Computed values

formula  case  theory  remark  result
additional H atom adsorbed on the Al-terminated (100) surface of RuAl carrying 20.5 preadsorbed H per nm²  1.07 nm² surface supercell  rev-vdW-DF2  -  adsorbate net charge from Bader charge analysis -0.66 e; change in surface work function after adsorption 0.30 eV; highest harmonic wavenumber of the adsorbate 1862 1/cm
amorphous In-Zn oxide (In:Zn = 1:3)  Zn atom (neighbours O at 1.97, 1.98 and 2.12 Å; H at 1.63 Å; nearest metal Zn at 2.93 Å; 1.63 Å from the defect) at interstitial H (charge -1; as H on metal; nearest metals Zn at 1.6 Å, Zn at 1.7 Å, Zn at 2.8 Å, Zn at 3.1 Å and Zn at 3.2 Å)  r²SCAN  not checked against measurements; a learned potential made the glass; usually not the lowest form at this charge; includes a lasting rearrangement of the glass; without the cell's charged background, about 0.2 eV higher per unit of positive charge; with the core hole its sign may differ  Zn 1s BE shift (initial state only) vs. mean Zn BE of the defect-free film 0.54 eV; initial-state Zn 1s core-level binding energy shift relative to the same atom in the defect-free structure 0.74 eV